Compound, Space group, Case, Functional, Remark, Result
Mg3 O5 Zn2, No. 71, "(001) face, 15.1 Å thick film", HSE06 hybrid DFT, -, calculated smallest direct gap 2.764 eV
InGaAl2O6, Cm, -, DFT (PBEsol), -, mean atomic volume 10.8 Å3/atom
La4Se3S, Pm-3m, "N substituting for S, 1 in 4", r2SCAN meta-GGA, -, density of states within about 0.4 eV of the Fermi energy 0.557 states/eV per atom
W3S4Se2, Cm, "sheet, 1 layer", DFT (PBE), doubtful: it includes the strain energy of another functional's geometry, heat of formation -0.74 eV per atom